Within r²SCAN+rVV10, the reaction O-H* + Ta(NtBu)(NMe2)3 → O-Ta(NtBu)(NMe2)2* + HNMe2 (Ta(NtBu)(NMe2)3 = (tert-butylimido)tris(dimethylamido)tantalum) at a full inhibitor layer of (dimethylamino)trimethylsilane (bound by SiMe3(NMe2) + H* → SiC3H9* + C2H7N; 2.8 per nm²), less one molecule per cell, on amorphous SiO2 with 4.1 OH per nm² (1.45 nm² cell) (remark: includes a rearrangement of the surface; one patch of a glass that a learned potential made; the slab has a lower form) is found to have an interatomic distance between the reacting hydrogen and nitrogen atoms at the transition state of 1.25 angstrom, an interatomic distance between the reacting tantalum and oxygen atoms at the transition state of 3.82 angstrom, an interatomic distance between the reacting oxygen and hydrogen atoms at the transition state of 1.25 angstrom and an interatomic distance between the reacting tantalum and nitrogen atoms at the transition state of 2.13 angstrom.
The reaction C4H7O* + H2O → butanal + OH* at a full inhibitor layer of butanal (bound by butanal → C4H7O* + ½ H2; 5.6 per nm²) on clean TiN(100) surface (surface cell area 1.78 nm², p = 10 Pa) was studied in transition-state theory on r²SCAN+rVV10 (remark: this method missed its lab check on layers' densities and losses), where its decadic logarithm of the reaction probability per incident molecule at 250 °C equals -0.1.